Calculated properties

Compound & System & Theory & Result \\
\hline
first-order saddle point along the gas-phase abstraction path from Hf(CH3O)4 + CH3 to Hf(CH3O)3(HCHO) + CH4 & doublet pathway & ωB97X-D3(BJ) & r(C–H) for the bond being broken 1.29 Å; breaking-bond C-H MBO 0.60; incipient C–H bond distance 1.42 Å; Mayer bond order of the forming C-H bond 0.46 \\
complex of W(CH3)6 with atomic hydrogen that precedes the gas-phase abstraction yielding W(CH2)(CH3)5 and H2 & multiplicity: doublet & ωB97X-D3(BJ) & distance between the C and H atoms whose bond is broken in the reaction 1.10 Å; bond order (Mayer) of the C–H bond broken on going from reactants to products 0.96; hydrogen–hydrogen distance for the bond formed by the reaction 3.15 Å; bond order (Mayer) of the H-H bond created by the reaction 0.00 \\
gas-phase abstraction reaction between Cu(Me-amd) and oxygen atoms producing Cu(CH3NC(CH3)NCH2) plus OH & Me-amd: N,N'-dimethylacetamidinate & ωB97X-D3(BJ) & length of the reacting C–H bond in the first reactant 1.10 Å; Mayer bond index for the C-H bond that reacts in the first reactant 0.97; Hirshfeld charge of Cu in the first reactant 0.38 e; Hirshfeld charge of the reaction-site C atom in the first reactant -0.08 e \\
transition state of the gas-phase abstraction Rh(EtCp)(CO)2 + NH2 → Rh(cyclo[C(CH2CH2)CHCHCHCH])(CO)2 + NH3 & doublet pathway & ωB97X-D3(BJ) & r(C–H) for the bond being broken 1.31 Å; breaking-bond C-H MBO 0.57; incipient N–H bond distance 1.29 Å; Mayer bond order of the forming N-H bond 0.52 \\
the product complex of the gas-phase abstraction Hf(CH3O)4 + OH → Hf(CH3O)3(HCHO) + H2O & doublet & ωB97X-D3(BJ) & distance between the C and H atoms whose bond is broken in the reaction 2.17 Å; bond order (Mayer) of the C–H bond broken on going from reactants to products 0.14; O–H distance (bond formed in the reaction) 0.98 Å; MBO of the O–H bond that forms in the reaction 0.91 \\
the gas-phase abstraction Ga(CH3)3 + NH2 → Ga(CH2)(CH3)2 + NH3 & - & ωB97X-D3(BJ) & length of the reacting C–H bond in the first reactant 1.10 Å; Mayer bond index for the C-H bond that reacts in the first reactant 0.95; Hirshfeld charge of Ga in the first reactant 0.52 e; Hirshfeld charge of the reaction-site C atom in the first reactant -0.29 e \\
gas-phase abstraction Ir(Me-amd)(CO)2 + H → Ir(CH3NC(CH3)NCH2)(CO)2 + H2 & Me-amd: N,N'-dimethylacetamidinate & ωB97X-D3(BJ) & length of the reacting C–H bond in the first reactant 1.10 Å; Mayer bond index for the C-H bond that reacts in the first reactant 0.95; Hirshfeld charge of Ir in the first reactant 0.06 e; Hirshfeld charge of the reaction-site C atom in the first reactant -0.07 e \\